* CsCuZrSe3 in Cmcm: HSE06 + spin-orbit coupling thermoelectric power of the undoped crystal at 600 K with density-of-states scattering 646 uV/K, thermoelectric power of the undoped crystal at 900 K with density-of-states scattering 402 uV/K
* AgSnTeO6 in C2/c, at 600 K: DFT-r2SCAN intragranular κ_lat along the a axis (grain size 100 nm) 3.6 W/(m·K), lattice thermal conductivity along the b axis within a single 100 nm grain 3.0 W/(m·K), lattice thermal conductivity κL of an individual 100 nm crystallite along the c axis 1.5 W/(m·K)